Within r2SCAN, CsTaO3 (Cmmm) is found to have a volume of 14.9 Å3/atom. CaMgSF2 (P4mm, No. 99) was studied in PBEsol, where its min. optical phonon freq. at Γ (imag. as negative) equals 126.5 cm^-1, its κ_L (⊥ c, 300 K) equals 7.128 W/m·K, its average high-frequency dielectric constant equals 3.378, its zero-frequency electronic refractive index (directional average) equals 1.838 and its birefringence (n_e − n_o) equals -0.157. Within PBEsol, Pb5Si3 (P-43m, No. 215) is found to have a bulk modulus B of 41 GPa. Within HSE06, AgNiZn2 (P4/mmm) is found to have a min. optical phonon freq. at Γ (imag. as negative) of 112.2 cm^-1. RuPSe (P21/c, No. 14) was studied in GLLB-SC, where its calculated energy gap equals 0.38 eV. Cs2MgI3Cl (Immm, No. 71) was studied in r2SCAN, where its frequency of the highest optical mode at Γ in the computed cell equals 192.5 cm^-1 and its mixing energy relative to Cs2MgCl4 and Cs2MgI4 in the I4/mmm structure equals 1.010 meV atom⁻¹. Within EAM (force field), TaMo5 (P2/m, No. 10) (+2% uniaxial strain along [100]) (remark: without LO-TO splitting) is found to have a highest optical phonon frequency at Γ of 274 cm^-1. Within r2SCAN, B1 hafnium nitride (+2% biaxial strain in the (111) plane) is found to have a calculated energy gap of 0.00 eV. Measurements on unstrained HfN (Fm-3m) find a band gap of 0 eV (a metal, no gap).